Relaxed structures from a DFT study of a Si vacancy near the interface of Al2O3 on 4H-SiC(0001)

They can include metastable forms and reference structures, such as a clean host or a free molecule. Learned potentials proposed many of the starting structures, and made any amorphous part.

A periodic cell (Al50C75H4O81Si74, charge -1, net moment 1 μB), relaxed in r2SCAN:
284
Lattice="11.0974 0 0 -0.4268 11.0892 0 0.2194 0.2714 24.2736" pbc="T T T"
C 8.171 0.799 0.114
C 10.322 3.083 0.215
C 7.307 3.752 0.205
C 4.275 4.443 0.169
C 6.475 6.662 0.216
C 0.43 8.21 0.204
C 5.577 9.631 0.175
C 0.05 0.093 0.287
C 5.169 1.521 0.309
C 3.424 7.519 0.28
C 8.669 8.916 0.257
C 2.581 10.48 0.283
C 2.208 2.339 0.372
C 1.288 5.24 0.368
C 9.453 5.985 0.42
Si 6.478 0.268 0.803
Si 8.6 2.525 0.787
Si 5.602 3.275 0.839
Si 4.733 6.194 0.769
Si 6.883 8.405 0.792
Si 0.454 1.843 0.88
Si 7.722 5.457 0.897
Si 1.697 7.02 0.868
Si 3.917 9.212 0.906
Si 0.866 9.9 0.884
Si 8.993 10.686 0.853
Si 3.487 1.076 0.98
Si 2.633 4.059 0.999
Si 10.703 4.747 1.044
Si 9.906 7.704 0.991
C 6.467 0.303 2.72
C 8.598 2.534 2.714
C 5.598 3.277 2.742
C 4.733 6.233 2.708
C 6.901 8.449 2.714
C 9.018 10.675 2.748
C 3.473 1.065 2.822
C 0.492 1.811 2.77
C 2.617 4.032 2.843
C 7.723 5.486 2.779
C 1.748 6.976 2.773
C 9.875 7.717 2.842
C 3.889 9.212 2.778
C 0.91 9.931 2.774
C 10.72 4.754 2.869
Si 1.756 0.565 3.419
Si 9.868 1.312 3.387
Si 6.888 2.037 3.361
Si 3.912 2.795 3.437
Si 8.995 4.258 3.416
Si 6.015 5.001 3.394
Si 3.045 5.768 3.419
Si 8.153 7.216 3.416
Si 5.184 7.956 3.369
Si 2.185 8.7 3.417
Si 10.293 9.453 3.426
Si 7.314 10.173 3.385
Si 4.345 10.918 3.42
Si 0.908 3.521 3.457
Si 0.057 6.492 3.463
C 1.766 0.563 5.303
C 9.874 1.32 5.276
C 6.885 2.044 5.26
C 3.904 2.783 5.317
C 0.913 3.524 5.328
C 9.011 4.286 5.279
C 6.019 4.999 5.294
C 3.046 5.753 5.31
C 0.056 6.495 5.335
C 8.15 7.23 5.309
C 5.179 7.958 5.28
C 2.193 8.7 5.307
C 10.293 9.46 5.312
C 7.313 10.178 5.286
C 4.336 10.916 5.304
Si 6.475 0.324 5.931
Si 3.477 1.052 5.938
Si 0.484 1.792 5.932
Si 8.59 2.563 5.881
Si 5.616 3.266 5.936
Si 2.624 4.019 5.941
Si 10.718 4.763 5.939
Si 7.727 5.5 5.933
Si 4.755 6.236 5.938
Si 9.859 7.733 5.946
Si 6.876 8.464 5.947
Si 3.905 9.191 5.938
Si 0.908 9.928 5.939
Si 9.008 10.698 5.945
Si 1.766 6.978 5.951
C 8.602 2.614 7.707
C 6.475 0.326 7.809
C 3.478 1.044 7.821
C 0.495 1.786 7.803
C 5.621 3.252 7.828
C 2.629 4.009 7.819
C 10.727 4.765 7.813
C 7.73 5.51 7.813
C 4.759 6.228 7.826
C 1.766 6.965 7.831
C 9.852 7.742 7.822
C 6.867 8.472 7.844
C 3.904 9.189 7.835
C 0.91 9.913 7.816
C 9.006 10.719 7.832
Si 2.202 2.279 8.442
Si 10.292 3.02 8.407
Si 9.435 6.007 8.447
Si 8.159 0.962 8.464
Si 5.202 1.506 8.467
Si 7.335 3.781 8.471
Si 4.346 4.486 8.452
Si 1.338 5.23 8.453
Si 6.467 6.734 8.481
Si 3.475 7.453 8.463
Si 0.471 8.189 8.46
Si 8.57 9 8.478
Si 5.605 9.723 8.501
Si 2.608 10.412 8.462
Si 10.729 11.149 8.452
C 2.22 2.27 10.345
C 10.261 2.923 10.271
C 4.36 4.429 10.344
C 9.446 6.006 10.315
C -0.318 11.108 10.325
C 5.23 1.372 10.372
C 7.358 3.696 10.367
C 1.322 5.175 10.351
C 6.474 6.731 10.374
C 3.455 7.408 10.359
C 0.472 8.151 10.356
C 8.556 9.047 10.354
C 5.542 9.801 10.438
C 2.597 10.395 10.367
Si 8.592 2.027 10.751
Si 0.488 1.758 10.884
Si 5.682 3.17 10.927
Si 2.637 3.984 10.937
Si 10.66 4.676 10.91
C 5.987 0.158 11.04
Si 3.47 1.032 10.965
Si 7.795 5.475 11.033
Si 4.78 6.185 10.955
Si 1.732 6.888 10.963
Si 9.83 7.751 10.972
Si 6.87 8.508 11.047
Si 3.846 9.137 10.969
Si 0.901 9.868 10.959
Si 9.03 10.817 11.016
O 6.008 0.185 12.42
H 0.516 1.739 12.363
H 4.721 6.156 12.448
O 8.336 2.2 12.466
O 10.608 4.654 12.5
O 3.571 1.135 12.647
O 5.61 3.152 12.603
O 2.77 4 12.623
O 1.813 6.835 12.631
O 9.738 7.871 12.631
O 6.906 8.277 12.639
O 3.661 9.185 12.629
O 0.874 9.679 12.612
O 9.124 10.62 12.647
O 8.047 5.645 12.68
Al 4.004 2.879 13.547
Al 4.163 10.78 13.457
Al 9.342 4.199 13.617
Al 8.124 7.416 13.569
Al 9.512 1.051 13.704
Al 6.934 2.361 13.701
Al 1.992 8.469 13.652
Al 10.154 9.442 13.711
Al 2.534 5.413 13.904
O 10.251 2.651 14.094
O 7.745 3.764 14.548
O 10.462 11.166 14.461
O 7.909 0.999 14.591
O 5.117 1.91 14.619
O 8.707 8.874 14.65
O 2.69 10.154 14.609
O 3.921 4.383 14.718
O 2.862 7.075 14.724
O 0.458 8.741 14.777
O 2.008 1.704 14.883
O 1.239 4.55 14.939
Al 1.078 11.079 14.859
Al 0.647 2.801 15.006
O 9.748 5.272 15.038
O 5.134 10.425 15.1
O 7.582 6.804 15.242
Al 7.916 5.121 15.712
Al 6.65 11.154 15.764
Al 0.129 5.499 15.961
Al 3.81 9.609 16.054
Al 4.718 1.378 16.233
Al 8.129 8.364 16.229
Al 4.429 4.392 16.397
Al 2.835 7.158 16.478
O 10.924 2.392 16.611
O 0.972 6.883 16.641
Al 0.364 8.613 16.595
O 0.585 10.662 16.612
O 6.226 4.365 16.729
O 4.527 7.998 16.818
O 6.374 1.36 16.892
O 2.308 8.876 16.854
O 7.34 9.998 16.896
O 3.467 11.116 17.022
O 4.043 2.778 17.129
O 9.692 8.447 17.162
O 8.864 5.051 17.305
O 3.248 5.531 17.258
Al 0.217 0.935 17.517
O 0.324 4.704 17.622
Al 6.83 2.93 17.675
Al 10.017 3.566 17.733
O 7.283 7.434 17.724
Al 1.913 10.444 17.849
O 8.509 2.614 18.07
Al 5.618 7.777 18.199
O 1.824 1.108 18.356
Al 1.857 5.181 18.391
Al 8.642 6.464 18.351
O 9.645 11.234 18.524
Al 3.259 2.122 18.566
O 0.572 9.068 18.621
Al 7.11 10.311 18.676
O 5.532 9.478 18.889
Al 9.891 9.064 18.973
O 10.604 2.64 19.235
O 2.361 3.566 19.188
O 6.151 3.459 19.344
Al 9.139 1.465 19.387
O 9.817 7.229 19.418
O 2.683 10.009 19.352
O 4.584 1.195 19.471
O 5.352 6.457 19.51
O 7.354 0.811 19.55
O 8.179 9.301 19.607
O 1.686 6.441 19.671
Al 4.299 10.477 19.664
O 8.13 5.5 19.761
Al 1.774 8.425 19.829
Al 6.469 5.113 19.936
Al 0.995 2.846 20.097
Al 5.912 2.05 20.445
O 3.372 8.132 20.604
Al 9.429 6.285 20.92
O 10.2 9.704 20.939
O 1.511 1.376 21.027
Al 4.424 6.897 21.053
O 9.611 1.159 21.19
O 0.677 4.187 21.182
Al 1.507 5.818 21.417
Al 8.512 9.19 21.404
O 4.511 10.333 21.428
Al 11.152 0.265 21.48
O 1.361 9.099 21.518
O 4.422 2.565 21.597
O 3.422 5.475 21.592
O 11.022 6.851 21.728
O 8.279 7.398 21.706
O 7.203 2.346 21.781
O 6.442 5.15 21.776
O 5.727 7.886 21.843
O 9.251 4.695 22.012
Al 3.021 9.342 22.038
O 7.265 10.364 21.964
Al 2.977 1.453 22.117
Al 8.258 0.949 22.376
Al 7.657 3.962 22.515
Al -0.007 8.527 22.53
Al 5.748 9.604 22.485
Al 3.94 4.074 22.613
Al 6.88 6.792 22.565
Al 10.848 4.211 22.732
O 2.753 10.973 23.027
O 0.385 0.364 23.133
O 3.525 8.057 23.124
O 9.363 9.152 23.112
O 2.602 2.83 23.168
O 1.234 5.269 23.21
H 5.363 1.782 23.489
H 9.724 6.308 23.606

A periodic cell (Al50C75H4O81Si74), relaxed in r2SCAN:
284
Lattice="11.0974 0 0 -0.4268 11.0892 0 0.2194 0.2714 24.2736" pbc="T T T"
C 8.174 0.799 0.113
C 10.322 3.082 0.216
C 7.308 3.749 0.207
C 4.277 4.441 0.168
C 6.478 6.66 0.216
C 0.432 8.206 0.208
C 5.581 9.629 0.172
C 0.053 0.091 0.285
C 5.171 1.518 0.307
C 3.426 7.513 0.274
C 8.673 8.914 0.254
C 2.583 10.476 0.281
C 2.21 2.337 0.371
C 1.29 5.237 0.369
C 9.454 5.982 0.422
Si 6.481 0.266 0.798
Si 8.602 2.524 0.786
Si 5.602 3.273 0.838
Si 4.736 6.191 0.765
Si 6.886 8.402 0.789
Si 8.995 10.683 0.849
Si 0.455 1.842 0.877
Si 7.723 5.454 0.898
Si 1.701 7.016 0.866
Si 3.921 9.207 0.899
Si 0.868 9.897 0.882
Si 3.489 1.073 0.977
Si 2.635 4.056 0.998
Si 10.704 4.745 1.046
Si 9.907 7.701 0.99
C 6.469 0.3 2.718
C 8.599 2.531 2.715
C 5.599 3.273 2.742
C 4.735 6.228 2.708
C 6.902 8.444 2.713
C 9.019 10.672 2.746
C 3.474 1.06 2.82
C 0.493 1.808 2.768
C 2.619 4.029 2.844
C 7.723 5.482 2.781
C 1.75 6.971 2.773
C 9.875 7.713 2.843
C 3.891 9.205 2.774
C 0.911 9.927 2.773
C 10.722 4.751 2.871
Si 1.758 0.56 3.413
Si 9.869 1.308 3.381
Si 6.889 2.034 3.356
Si 3.914 2.79 3.434
Si 8.996 4.255 3.413
Si 6.015 4.996 3.393
Si 3.047 5.763 3.418
Si 8.153 7.212 3.414
Si 5.185 7.949 3.365
Si 2.187 8.695 3.411
Si 10.293 9.449 3.421
Si 7.316 10.167 3.379
Si 4.346 10.912 3.411
Si 0.91 3.517 3.454
Si 0.059 6.489 3.461
C 1.767 0.556 5.299
C 9.874 1.315 5.272
C 6.885 2.04 5.258
C 3.905 2.775 5.318
C 0.916 3.519 5.328
C 9.012 4.285 5.279
C 6.019 4.991 5.3
C 3.048 5.747 5.313
C 0.059 6.493 5.335
C 8.15 7.224 5.312
C 5.18 7.947 5.282
C 2.193 8.694 5.304
C 10.291 9.455 5.309
C 7.314 10.17 5.283
C 4.336 10.908 5.299
Si 6.476 0.318 5.913
Si 3.477 1.044 5.928
Si 0.485 1.786 5.92
Si 8.591 2.562 5.871
Si 5.615 3.258 5.936
Si 2.628 4.015 5.938
Si 10.722 4.76 5.931
Si 7.727 5.494 5.933
Si 4.755 6.226 5.943
Si 1.768 6.973 5.949
Si 9.859 7.728 5.941
Si 6.875 8.456 5.941
Si 3.905 9.181 5.927
Si 0.907 9.921 5.928
Si 9.008 10.693 5.937
C 8.604 2.617 7.699
C 6.478 0.319 7.795
C 3.477 1.031 7.819
C 0.495 1.778 7.792
C 5.619 3.238 7.842
C 2.636 4.003 7.822
C 10.733 4.765 7.809
C 7.728 5.502 7.819
C 4.758 6.213 7.843
C 1.77 6.961 7.835
C 9.849 7.737 7.822
C 6.862 8.465 7.849
C 3.902 9.178 7.828
C 0.905 9.903 7.808
C 9.001 10.714 7.832
Si 8.16 0.965 8.44
Si 5.203 1.488 8.447
Si 2.2 2.274 8.422
Si 10.299 3.02 8.386
Si 1.345 5.226 8.449
Si 9.435 6 8.442
Si 2.6 10.393 8.444
Si 10.728 11.141 8.439
Si 7.33 3.774 8.474
Si 4.348 4.468 8.477
Si 6.465 6.724 8.486
Si 3.479 7.446 8.468
Si 0.468 8.179 8.456
Si 8.567 8.992 8.473
Si 5.598 9.72 8.47
C 2.221 2.261 10.322
C 10.274 2.923 10.25
C 1.336 5.169 10.348
C 9.447 5.995 10.312
C 2.581 10.366 10.345
C -0.323 11.097 10.316
C 5.252 1.32 10.369
C 7.349 3.679 10.378
C 4.364 4.4 10.393
C 6.471 6.722 10.388
C 3.467 7.406 10.376
C 0.466 8.138 10.356
C 8.546 9.031 10.353
C 5.538 9.819 10.422
Si 8.607 2.049 10.699
Si 3.415 0.994 10.935
Si 0.483 1.747 10.866
Si 10.675 4.678 10.898
Si 5.684 3.143 11.018
Si 2.63 3.965 10.962
Si 7.802 5.468 11.035
Si 4.782 6.168 10.983
Si 1.731 6.882 10.972
Si 9.828 7.737 10.975
Si 3.807 9.128 11.015
Si 0.886 9.853 10.955
Si 9.028 10.795 11.007
C 5.406 11.181 11.046
Si 6.873 8.487 11.057
H 0.499 1.744 12.347
O 5.509 11.225 12.339
O 8.414 2.191 12.413
O 10.651 4.679 12.489
H 4.722 6.153 12.477
O 3.461 1.077 12.584
O 1.818 6.838 12.639
O 9.738 7.88 12.634
O 6.903 8.291 12.647
O 0.867 9.68 12.61
O 9.137 10.632 12.643
O 5.67 3.033 12.673
O 2.678 3.949 12.652
O 8.078 5.649 12.682
O 3.645 9.228 12.662
Al 7.095 2.477 13.618
Al 9.379 4.32 13.62
Al 8.134 7.457 13.585
Al 4.12 10.91 13.591
Al 9.533 1.082 13.671
Al 2.007 8.481 13.662
Al 10.175 9.462 13.709
Al 3.539 2.642 13.755
Al 2.519 5.401 13.919
O 10.212 2.709 14.095
O 10.486 11.224 14.44
O 7.872 1.035 14.518
O 7.789 3.828 14.545
O 4.725 1.551 14.603
O 2.688 10.202 14.646
O 2.007 1.823 14.701
O 2.868 7.062 14.736
O 8.721 8.913 14.65
O 3.826 4.265 14.765
O 0.47 8.775 14.788
Al 1.09 11.115 14.849
O 1.199 4.584 14.95
Al 0.595 2.861 14.994
O 9.752 5.374 15.037
O 5.197 10.309 15.098
O 7.57 6.849 15.24
Al 7.908 5.174 15.723
Al 6.656 11.156 15.719
Al 0.119 5.544 15.99
Al 3.854 9.58 16.076
Al 8.137 8.403 16.236
Al 4.705 1.353 16.316
Al 4.406 4.387 16.416
Al 2.838 7.158 16.494
O 10.962 2.408 16.6
Al 0.38 8.633 16.609
O 0.633 10.743 16.599
O 6.217 4.377 16.706
O 0.979 6.907 16.662
O 6.395 1.416 16.809
O 4.527 7.968 16.842
O 2.32 8.886 16.851
O 7.364 10.042 16.889
O 3.531 11.063 17.083
O 4.048 2.772 17.166
O 9.704 8.475 17.156
O 8.865 5.067 17.297
O 3.237 5.527 17.272
Al 0.248 0.978 17.564
O 0.317 4.726 17.637
Al 6.848 2.955 17.664
Al 10.027 3.577 17.733
O 7.294 7.455 17.723
Al 1.937 10.453 17.858
O 8.528 2.623 18.059
Al 5.626 7.771 18.218
O 1.868 1.128 18.367
Al 1.853 5.194 18.413
Al 8.651 6.485 18.356
O 9.674 11.228 18.526
Al 3.277 2.153 18.63
O 0.584 9.091 18.6
Al 7.111 10.314 18.67
O 5.536 9.481 18.883
Al 9.9 9.099 18.974
O 10.642 2.608 19.197
O 2.361 3.589 19.216
O 6.165 3.468 19.333
Al 9.148 1.457 19.379
O 9.827 7.25 19.417
O 2.672 10.029 19.381
O 7.364 0.822 19.521
O 4.608 1.199 19.477
O 5.361 6.457 19.519
O 8.183 9.314 19.602
O 1.678 6.457 19.681
Al 4.301 10.474 19.666
O 8.143 5.507 19.754
Al 1.775 8.432 19.831
Al 6.481 5.119 19.943
Al 0.995 2.856 20.117
Al 5.926 2.059 20.446
O 3.385 8.14 20.588
Al 9.435 6.295 20.92
O 10.206 9.716 20.927
O 1.517 1.383 21.031
Al 4.424 6.902 21.065
O 9.618 1.174 21.181
O 0.656 4.2 21.179
Al 1.503 5.826 21.428
Al 8.52 9.196 21.399
O 4.518 10.337 21.43
Al 11.156 0.272 21.479
O 1.364 9.083 21.522
O 4.424 2.573 21.589
O 3.418 5.48 21.593
O 11.018 6.851 21.737
O 8.28 7.406 21.698
O 7.21 2.349 21.777
O 6.448 5.153 21.776
O 5.732 7.892 21.846
O 9.245 4.703 22.013
Al 3.027 9.342 22.033
O 7.274 10.374 21.956
Al 2.986 1.452 22.122
Al 8.268 0.955 22.376
Al 7.657 3.966 22.519
Al -0.002 8.523 22.54
Al 5.759 9.611 22.482
Al 3.939 4.078 22.613
Al 6.886 6.797 22.565
Al 10.838 4.22 22.737
O 2.754 10.97 23.024
O 0.383 0.364 23.132
O 3.522 8.045 23.114
O 9.37 9.153 23.108
O 2.607 2.83 23.167
O 1.234 5.265 23.212
H 5.366 1.781 23.486
H 9.722 6.306 23.608

A periodic cell (Al50C75H4O81Si74, charge -1, net moment 3 μB), relaxed in r2SCAN:
284
Lattice="11.0974 0 0 -0.4268 11.0892 0 0.2194 0.2714 24.2736" pbc="T T T"
C 8.171 0.788 0.118
C 10.322 3.073 0.219
C 7.308 3.739 0.202
C 4.277 4.431 0.168
C 6.477 6.649 0.215
C 0.431 8.199 0.201
C 5.576 9.62 0.177
C 0.05 0.083 0.288
C 5.17 1.512 0.309
C 3.424 7.511 0.28
C 8.669 8.904 0.261
C 2.581 10.472 0.277
C 2.208 2.33 0.371
C 1.288 5.23 0.37
C 9.457 5.972 0.418
Si 6.479 0.258 0.799
Si 8.601 2.514 0.784
Si 5.604 3.266 0.837
Si 4.734 6.184 0.762
Si 6.884 8.394 0.786
Si 0.455 1.834 0.879
Si 7.726 5.443 0.891
Si 1.698 7.011 0.863
Si 3.917 9.205 0.901
Si 0.868 9.891 0.877
Si 8.995 10.676 0.852
Si 3.487 1.068 0.976
Si 2.635 4.05 0.996
Si 10.703 4.735 1.047
Si 9.91 7.692 0.985
C 6.472 0.298 2.717
C 8.604 2.523 2.717
C 5.606 3.272 2.743
C 4.738 6.227 2.701
C 6.909 8.439 2.707
C 9.027 10.668 2.749
C 3.476 1.06 2.821
C 0.496 1.804 2.772
C 2.622 4.027 2.842
C 7.735 5.472 2.776
C 1.754 6.968 2.77
C 9.887 7.705 2.836
C 3.892 9.208 2.774
C 0.919 9.926 2.768
C 10.724 4.742 2.876
Si 1.761 0.559 3.416
Si 9.875 1.305 3.389
Si 6.897 2.031 3.36
Si 3.917 2.792 3.433
Si 9.002 4.239 3.424
Si 6.023 5.001 3.384
Si 3.051 5.762 3.415
Si 8.167 7.204 3.399
Si 5.189 7.95 3.355
Si 2.19 8.693 3.409
Si 10.306 9.441 3.412
Si 7.321 10.166 3.372
Si 4.349 10.915 3.411
Si 0.916 3.513 3.459
Si 0.068 6.48 3.46
C 1.772 0.562 5.302
C 9.885 1.31 5.285
C 6.896 2.043 5.266
C 3.914 2.787 5.314
C 0.925 3.517 5.333
C 9.022 4.259 5.305
C 6.032 5.011 5.281
C 3.057 5.751 5.307
C 0.075 6.48 5.334
C 8.176 7.217 5.285
C 5.189 7.96 5.262
C 2.2 8.695 5.299
C 10.317 9.443 5.295
C 7.324 10.174 5.27
C 4.342 10.918 5.297
Si 6.477 0.32 5.913
Si 3.482 1.057 5.93
Si 0.495 1.79 5.941
Si 8.598 2.539 5.915
Si 5.628 3.286 5.917
Si 2.635 4.022 5.944
Si 10.736 4.753 5.946
Si 7.744 5.497 5.922
Si 4.764 6.246 5.928
Si 9.883 7.718 5.928
Si 6.899 8.449 5.904
Si 3.909 9.19 5.92
Si 0.925 9.926 5.937
Si 9.034 10.67 5.909
Si 1.782 6.976 5.953
C 6.478 0.326 7.809
C 3.486 1.061 7.806
C 0.505 1.79 7.823
C 8.602 2.551 7.789
C 5.637 3.298 7.796
C 2.64 4.022 7.827
C 10.744 4.757 7.823
C 7.759 5.507 7.8
C 4.768 6.254 7.816
C 1.788 6.973 7.837
C 9.89 7.723 7.804
C 6.907 8.451 7.775
C 3.908 9.202 7.805
C 0.936 9.921 7.821
C 9.043 10.67 7.781
Si 8.192 0.817 8.41
Si 5.202 1.569 8.428
Si 10.311 3.024 8.437
Si 4.353 4.525 8.448
Si 9.463 6.004 8.448
Si 8.602 8.954 8.433
Si 5.631 9.679 8.423
Si 2.219 2.294 8.46
Si 7.339 3.795 8.453
Si 1.355 5.247 8.47
Si 6.484 6.735 8.45
Si 3.492 7.488 8.48
Si 0.497 8.196 8.461
Si 2.636 10.436 8.47
Si -0.347 11.145 8.45
C 8.379 0.873 10.232
C 5.061 1.735 10.25
C 5.596 9.487 10.244
C 10.311 3.025 10.311
C 4.347 4.545 10.336
C 9.48 6.02 10.319
C 6.494 6.724 10.329
C 8.605 8.957 10.313
C -0.326 11.124 10.34
C 2.214 2.311 10.37
C 7.353 3.823 10.367
C 1.354 5.238 10.374
C 3.477 7.503 10.394
C 0.501 8.18 10.354
C 2.632 10.457 10.385
Si 0.495 1.784 10.911
Si 8.592 2.547 10.916
Si 9.031 10.662 10.933
Si 3.509 1.098 11.002
Si 5.655 3.329 10.951
Si 2.651 4.035 10.956
Si 10.715 4.753 10.959
Si 7.803 5.565 11.033
Si 4.79 6.271 10.96
Si 1.774 6.952 10.985
Si 9.873 7.736 10.968
Si 6.914 8.45 10.999
Si 3.946 9.257 10.996
Si 0.937 9.882 10.995
H 0.527 1.738 12.384
H 4.773 6.233 12.45
O 10.586 4.673 12.542
O 8.549 2.506 12.571
O 5.637 3.352 12.604
O 2.792 4.052 12.639
O 9.726 7.893 12.62
O 6.913 8.313 12.594
O 4.049 9.511 12.597
O 0.874 9.616 12.635
O 9.094 10.725 12.566
O 3.702 1.224 12.666
O 7.973 5.742 12.655
O 1.817 6.877 12.652
O 6.422 0.776 12.768
Al 4.605 11.042 13.326
Al 4.111 3.005 13.555
Al 8.081 7.412 13.554
Al 6.939 2.254 13.659
Al 9.391 4.013 13.67
Al 10.11 9.396 13.723
Al 9.615 1.009 13.8
Al 1.798 8.389 13.815
Al 2.532 5.411 13.956
O 10.412 2.574 14.146
O 10.523 11.056 14.427
O 7.761 3.721 14.576
O 8.62 8.914 14.625
O 2.537 9.931 14.649
O 8.1 1.035 14.741
O 5.133 2.08 14.698
O 3.934 4.46 14.741
O 2.78 7.05 14.778
O 0.284 8.545 14.826
Al 1.121 11.051 14.908
O 2.05 1.647 14.99
O 1.273 4.528 15.002
Al 0.738 2.782 15.12
O 9.774 5.174 15.057
O 5.089 10.572 15.129
O 7.626 6.785 15.24
Al 7.954 5.09 15.697
Al 6.689 11.196 15.795
Al 0.124 5.465 16.003
Al 3.755 9.601 15.987
Al 4.711 1.344 16.213
Al 8.105 8.357 16.223
Al 4.442 4.368 16.419
Al 2.833 7.138 16.532
O 0.55 10.608 16.632
O 10.927 2.352 16.661
O 0.965 6.831 16.733
Al 0.33 8.556 16.654
O 6.226 4.369 16.763
O 4.525 7.999 16.77
O 6.358 1.347 16.929
O 2.288 8.828 16.928
O 7.315 9.983 16.91
O 3.413 11.091 16.997
O 4.033 2.755 17.139
O 9.652 8.415 17.181
O 8.875 5.044 17.318
O 3.263 5.516 17.296
Al 0.202 0.887 17.551
Al 6.818 2.923 17.675
O 0.323 4.651 17.652
O 7.258 7.421 17.714
Al 10.002 3.54 17.761
Al 1.902 10.413 17.857
O 8.494 2.596 18.092
Al 5.596 7.767 18.172
Al 8.627 6.465 18.346
O 1.806 1.077 18.371
Al 1.85 5.168 18.4
Al 3.243 2.098 18.561
O 0.535 9.043 18.645
O 9.623 11.2 18.553
Al 7.079 10.29 18.687
O 5.502 9.455 18.89
Al 9.858 9.057 18.994
O 2.353 3.544 19.2
O 10.579 2.616 19.27
Al 9.118 1.445 19.406
O 6.142 3.439 19.354
O 9.796 7.222 19.431
O 2.653 10.002 19.377
O 4.565 1.172 19.476
O 5.335 6.445 19.497
O 7.333 0.786 19.575
O 8.147 9.283 19.626
O 1.674 6.425 19.686
Al 4.276 10.458 19.666
O 8.111 5.498 19.762
Al 1.754 8.405 19.833
Al 6.452 5.098 19.922
Al 0.984 2.83 20.102
Al 5.906 2.022 20.439
O 3.357 8.117 20.607
Al 9.412 6.27 20.92
O 1.499 1.361 21.035
Al 4.416 6.881 21.035
O 10.183 9.685 20.951
O 9.596 1.134 21.206
O 0.673 4.171 21.191
Al 1.499 5.803 21.422
Al 8.496 9.172 21.416
O 4.501 10.316 21.43
Al 11.141 0.249 21.484
O 1.348 9.082 21.526
O 4.419 2.548 21.601
O 3.418 5.465 21.598
O 11.007 6.831 21.737
O 8.272 7.382 21.723
O 7.192 2.326 21.79
O 6.428 5.131 21.773
O 5.715 7.864 21.842
O 9.24 4.678 22.012
Al 3.009 9.332 22.032
O 7.253 10.344 21.982
Al 2.971 1.443 22.111
Al 8.243 0.93 22.381
Al 7.646 3.945 22.506
Al -0.02 8.51 22.526
Al 5.732 9.582 22.485
Al 3.943 4.06 22.607
Al 6.866 6.769 22.561
Al 10.839 4.202 22.732
O 2.748 10.966 23.026
O 0.384 0.356 23.137
O 3.527 8.064 23.13
O 9.359 9.142 23.12
O 2.602 2.821 23.169
O 1.228 5.258 23.217
H 5.362 1.775 23.489
H 9.731 6.293 23.605
